- NaAgS (P63/mmc): DFT (PBEsol) V/N 20.0 Å³/atom
- RhKCs₂Cl₆ (#225): HISS+SOC calculated E_g 4.27 eV